First-principles data

DFT-PBE predicts that trigonal HgCd2S2Se (space group P3m1, No. 156) has an average volume per atom of 27.6 Å3/atom.